alpha-rubidium azide by PET-OMat-S (machine-learned potential) → shear modulus (Hill average) 10.12 GPa, Young's modulus (Hill average) 25.66 GPa, elastic constant C11 34.47 GPa, elastic constant C12 12.83 GPa, elastic constant C13 9.53 GPa, elastic constant C33 33.26 GPa
triclinic Co-Ni-Pt-Cu compound Co$_2$Ni$_5$Pt$_3$Cu$_6$ (space group P1, triclinic) by EAM (force field) → shear modulus (Hill average) 61.15 GPa, Young's modulus (Hill average) 163.7 GPa, highest zone-centre vibration of the computed cell 289.8 cm⁻¹, energy of mixing from CoNi4Cu3 and CoPt4Cu3 in the Cm structure -51.79 meV/atom, Poisson's ratio (Hill average) 0.339, longitudinal speed of sound in a polycrystal 4.512 km/s
monoclinic Br$_2$CdI$_2$Pb (space group C2/m, monoclinic) by PET-MAD-S 1.6+D3(BJ) (machine-learned potential) → shear modulus (Hill average) 8.07 GPa, Young's modulus (Hill average) 20.58 GPa, Poisson's ratio (Hill average) 0.276
BeZn3Se2S2 (space group Cmm2) by DFT-HSE06 → shear modulus (Hill average) 37.15 GPa, Young's modulus (Hill average) 95.24 GPa, energy of mixing from BeZn3Se4 and BeZn3S4 in the P-43m structure 10.87 meV/atom, Poisson's ratio (Hill average) 0.282, longitudinal speed of sound in a polycrystal 5.242 km/s, transverse speed of sound in a polycrystal 2.889 km/s
monoclinic B$_{12}$C$_2$LiNa (space group Pm, monoclinic) by PET-MAD-S 1.6 (machine-learned potential) → shear modulus (Hill average) 169.2 GPa, Young's modulus (Hill average) 383.8 GPa, highest zone-centre vibration of the computed cell 1334 cm⁻¹, energy of mixing from LiB6C and NaB6C in the Amm2 structure -0.544 meV/atom, Poisson's ratio (Hill average) 0.134, longitudinal speed of sound in a polycrystal 12.72 km/s
tetragonal Nb-Ni-Al compound NbNi$_2$Al$_5$ (space group I4/mmm, tetragonal) by MACE-MPA-0 (machine-learned potential) → shear modulus (Hill average) 92.94 GPa, Young's modulus (Hill average) 231.0 GPa, elastic constant C11 244.6 GPa, elastic constant C12 78.32 GPa, elastic constant C13 107.8 GPa, elastic constant C33 279.6 GPa
trigonal RbScHgBr$_6$ (rubidium scandium mercury bromide) (space group P312, trigonal) by DFT-PBEsol → shear modulus (Hill average) 3.58 GPa, Young's modulus (Hill average) 9.82 GPa, elastic constant C11 25.97 GPa, elastic constant C12 15.88 GPa, elastic constant C13 9.86 GPa
tetragonal Cr-Pd compound CrPd$_4$ (space group I4/m, tetragonal) by MACE-MPA-0 (machine-learned potential) (remark: not the ground state) → shear modulus (Hill average) 56.02 GPa, Young's modulus (Hill average) 149.5 GPa, elastic constant C11 213.7 GPa, elastic constant C12 110.7 GPa, elastic constant C13 130.9 GPa, elastic constant C33 182.7 GPa